1. reaction [MoO₂(OH)(H₂O)₃]⁺ ⇌ [MoO₂(OH)₂(H₂O)] + H₂O + H⁺ in aqueous solution: r²SCAN-D4/SMD//B3LYP-D4 with no outer waters and a literature proton hydration energy (remark: the same calculation in ωB97M-V/SMD missed its lab check; the method's mean absolute error on like measurements is 4.0 log units) acid ionization constant (pK_a) at 25 °C -5.8
2. the reaction 6 AlH3(N(CH3)3)(g) + 1/2 [ScBr3]2(g) → Al3Sc(s) + 3 AlBr(g) + 6 N(CH3)3(g) + 9 H2(g): r²SCAN+rVV10//rev-vdW-DF2 (remark: this method missed its lab check, putting depositions too far uphill) reaction energy without zero-point or thermal corrections 6.12 eV, free energy of reaction, ΔG_r, at 200 °C and a partial pressure of 1 bar for each gas -1.19 eV, free energy of reaction, ΔG_r, at 300 °C and a partial pressure of 1 bar for each gas -2.60 eV, free energy of reaction, ΔG_r, at 400 °C and a partial pressure of 1 bar for each gas -4.03 eV